[r²SCAN] orthorhombic dicalcium germanide (remark: another defect is cheaper): ΔE for the lowest-energy site swap of two unlike atoms = 5.07 eV
[r²SCAN] TbMn4Al8 in I4/mmm: K0 = 96 GPa
[DD-r²SCANH with spin-orbit coupling] AgGaGe2Se6 in Cc: minimum direct energy gap less the fundamental gap with the dielectric-dependent hybrid DD-r²SCANH = 0.03 eV
[HSE06] pyrite-type cobalt phosphosulphide: calculated Eg (direct) = 2.46 eV
[r²SCAN+rVV10] Ho5CoBi2 in Pnma: mass per unit volume = 10.26 g/cc, energy above the lowest-energy combination of other phases = -22 meV atom⁻¹, N(EF) = 0.60 per eV per atom
[r²SCAN] Ag24NiP23S24 in Cm: cell volume per atom = 21 Å^3/atom
[r²SCAN] Sr8Fe3N8 in C2/m: mass per unit volume = 4.56 g/cc, energy above the lowest-energy combination of other phases = 13 meV atom⁻¹, cohesive energy Ec = 4.29 eV per atom, N(EF) = 0.16 per eV per atom
[r²SCAN] YNi9Si3 in C2/m: magnetic moment = 0.0 μB per atom
[HSE06 without dispersion (on r²SCAN+rVV10's structures)] TaNi2Te2 in Pnma, scheme: MBD-FI, parts: layers: exfoliation energy E_exf at the HSE06 level with no vdW term = -1.1 meV/Å²
[r²SCAN] CaCu in P21/m: formation energy from the elements = -0.1 eV per atom
[r²SCAN] Ag2InGaSe4 in I-4: mass per unit volume = 5.62 g/cc, energy above the lowest-energy combination of other phases = 1 meV atom⁻¹, cohesive energy Ec = 3.17 eV per atom
[r²SCAN] ZrNbGe(112) surface in Pnma: surface energy per unit area = 2.1 J/m2